At the HSE level, InGaAl2N4 in P3m1 shows a calculated minimum direct band gap of 2.554 eV.

According to PBE0@PBE, Li2TaNbS6 in R3 has a calculated minimum direct band gap of 2.412 eV.

At the LDA level, MgSnO2 in P4/nmm shows a calculated minimum direct band gap of 1.739 eV.

At the GGA-PBEsol level, PbSnTi2O6 in P4/mmm (on the lattice of PbSnZr2O6) shows a calculated minimum direct band gap of 1.445 eV.

At the HSEsol level, Sr2ZrPbO6 in Amm2 (on the lattice of Sr2ZrTiO6) shows a calculated minimum direct band gap of 3.868 eV.

According to RPBE, PbCd2S3 in Cc (-3.6% uniaxial strain along [010], other dimensions held) has a calculated minimum direct band gap of 2.000 eV.

At the LAK level, Ba2ZrTiO6 in Pmm2 (+1.5% uniaxial strain along [001], other dimensions held) shows a calculated minimum direct band gap of 3.376 eV.

At the PBE0@PBE level, Zn2InAl3O8 in Cm shows a calculated minimum direct band gap of 4.710 eV.